SOGGA predicts that PtPd2NiGe4 [#6] (uniaxial [001] strain of +3%) has a mean atomic volume of 15.2 Å³/atom. HSE06 predicts that TiTa2NiSi4 [#6] has a theoretical electronic band gap of 0.00 eV. PET-OMat-S (machine-learned potential) gives TaWCo3Ni3 [#38] a mean atomic volume of 11.9 Å³/atom. PET-MAD-S 1.6+D3(BJ) (machine-learned potential) predicts that CBrN [R3m] has a B0 of 12 GPa. HSE06 predicts that Ca4As2ClI [#166] has a density ρ of 3.364 g cm⁻³, a mean NN distance of 2.995 Å, a cell parameter a of 4.343 Å, a lattice constant c of 42.83 Å and an average As-site bond length (6 nearest neighbors) of 2.900 Å. SevenNet-0 (machine-learned potential) gives Be4CdSe5 [P3m1] a mean atomic volume of 19.6 Å³/atom. PBEsol predicts that CsEuTe2 [#194] has a mean atomic volume of 39.9 Å³/atom. PBEsol+DMFT predicts that Mg2ScNi9 [R-3m] (-1% biaxial strain in the (0001) plane) has a long-time d-shell moment in the paramagnet (maximum over sites) of 0.153 μB, a maximum short-time (τ = 0) d-shell moment of 0.996 μB and a m*/m_band of 1.705. PBEsol predicts that RuCo3Cu [#160] has a mean atomic volume of 11.3 Å³/atom. PET-OMat-S (machine-learned potential) predicts that SrCrO2 [#123] (remark: not the ground state) has a stiffness matrix element C44 of 49.46 GPa, a Poisson's ratio νH in the Hill approximation of 0.213, a speed of sound (longitudinal, polycrystalline) of 6.407 km/s, a polycrystalline shear wave velocity of 3.867 km/s and a θD from elastic constants of 523.5 K. PET-OMat-S (machine-learned potential) gives WCu2Co [#166] a mean atomic volume of 13.1 Å³/atom. r2SCAN gives WSn3S2Se6 [#156] a density of states within about 0.4 eV of the Fermi energy of 0.183 states/eV per atom. r2SCAN gives Ag5F4I [#87] ((001) in-plane biaxial strain of +2.25%) a strain-induced change in total energy of 5.770 meV atom⁻¹ and a mean in-plane normal stress in the tension-positive convention of 2.521 GPa. MVS gives Ga3BP4 [#121] (under an applied pressure of 3 GPa) a theoretical electronic band gap of 1.58 eV. PBEsol gives Ta2AuAl [#139] a mean atomic volume of 16.5 Å³/atom. r2SCAN+D3(BJ) predicts that C5H5ClIAs [#11] (under an applied pressure of 2 GPa) (remark: doubtful) has a me* of 1.43 m₀. r2SCAN predicts that In3BP4 [#160] has a density ρ of 4.466 g cm⁻³, a mean NN distance of 2.339 Å, a cell parameter a of 3.963 Å, a lattice constant c of 39.31 Å and an average In-site bond length (4 nearest neighbors) of 2.503 Å. r2SCAN gives RbKMnF6 [#216] (magnetic configuration: parallel) a magnetic moment per atom of 0.33 μ_B/atom. PBEsol gives La2Bi2In2O [#139] a lowest zone-center optical phonon frequency (negative if imaginary) of 39.82 cm-1. r2SCAN+rVV10 predicts that Zr4N3 [#65] ((001) in-plane biaxial strain of +2.4%) has a density of states within about 0.2 eV of the Fermi energy of 0.430 states/eV per atom. HSE06 predicts that Ni8GaGe2 [#71] has a density of states within about 0.4 eV of the Fermi energy of 0.364 states/eV per atom. PBEsol+SOC gives CaMnAsH [P4/nmm] a magnetic moment per atom of 0.41 μ_B/atom. PBEsol predicts that Rb3KCa2Pb2 [#6] ((100) in-plane biaxial strain of +1%) has a strain-induced change in total energy of 0.383 meV atom⁻¹ and a mean in-plane normal stress in the tension-positive convention of 0.153 GPa. PBEsol predicts that Rb2MnI4 [I4/mmm] (remark: not the ground state; without LO-TO splitting) has an ω_max(Γ) of 128 cm-1.